Compound; Symmetry; Theory; Result
GaPd₅Sc; P4/mmm, no. 123; r²SCAN; ρ × λ (worst axis) 16.1 ×10⁻¹⁶ Ω m²
MoCoPt6; C2/m; r²SCAN; "ρ × λ (worst axis) 15.0 ×10⁻¹⁶ Ω m²; transport spin polarization 8 %"
In₃PtNi₂Y₃; P6̄2m, no. 189; r²SCAN; ρ × λ (worst axis) 20.9 ×10⁻¹⁶ Ω m²
Al₃Mn₂Ti₃; Immm, no. 71; r²SCAN; "ρ × λ (worst axis) 55.9 ×10⁻¹⁶ Ω m²; transport spin polarization 18 %"
CoY₂Ge₂; C2/m, no. 12; r²SCAN; "ρ × λ (worst axis) 58.5 ×10⁻¹⁶ Ω m²; transport spin polarization 23 %"
Cu₇Ca₃Si₄; C2/m, no. 12; r²SCAN; ρ × λ (worst axis) 39.0 ×10⁻¹⁶ Ω m²
CoNi2Ir; P2/m; r²SCAN; "ρ × λ (worst axis) 8.54 ×10⁻¹⁶ Ω m²; transport spin polarization 13 %"
Hf₇Sb₂As₂; Imm2, no. 44; r²SCAN; ρ × λ (worst axis) 29.7 ×10⁻¹⁶ Ω m²
Au₂Sr₃Ge₄; C2/m, no. 12; r²SCAN; ρ × λ (worst axis) 74.9 ×10⁻¹⁶ Ω m²
La2MgPd4Ga3; P-4m2; r²SCAN; ρ × λ (worst axis) 23.1 ×10⁻¹⁶ Ω m²
AlAgLa₄; P2₁/m, no. 11; r²SCAN; ρ × λ (worst axis) 27.6 ×10⁻¹⁶ Ω m²
GaTi₃C; P2/m, no. 10; r²SCAN; ρ × λ (worst axis) 24.7 ×10⁻¹⁶ Ω m²
NiVTe2; Pmna; r2SCAN+rVV10; ρ × λ (worst axis) 221 ×10⁻¹⁶ Ω m²
Ga₆Pt₄Sr; P6̄m2, no. 187; r²SCAN; ρ × λ (worst axis) 21.2 ×10⁻¹⁶ Ω m²
IrFeNb₁₄; P4/mmm, no. 123; r²SCAN; "ρ × λ (worst axis) 8.37 ×10⁻¹⁶ Ω m²; transport spin polarization -14 %"
Zr5ZnSb9; P4/n; r²SCAN; ρ × λ (worst axis) 113 ×10⁻¹⁶ Ω m²
NiCu3Al6; P3m1; r²SCAN; ρ × λ (worst axis) 18.5 ×10⁻¹⁶ Ω m²
VAuGa; C2/m; r²SCAN; ρ × λ (worst axis) 39.0 ×10⁻¹⁶ Ω m²
Ga₃CuSc₂; Pmm2, no. 25; r²SCAN; ρ × λ (worst axis) 17.5 ×10⁻¹⁶ Ω m²
Sn₂SrGe₂; P3̄m1, no. 164; r²SCAN; ρ × λ (worst axis) 129 ×10⁻¹⁶ Ω m²
ZnPtMg; P6̄2m, no. 189; r²SCAN; ρ × λ (worst axis) 13.3 ×10⁻¹⁶ Ω m²
InCa₄N; Cmcm, no. 63; r2SCAN+rVV10; "ρ × λ (worst axis) 295 ×10⁻¹⁶ Ω m²; transport spin polarization 49 %"
Ca4LaSe5; I4/mmm; r2SCAN+rVV10; ρ × λ (worst axis) 392 ×10⁻¹⁶ Ω m²
Ir₆FeTi; P4/mmm, no. 123; r²SCAN; ρ × λ (worst axis) 12.7 ×10⁻¹⁶ Ω m²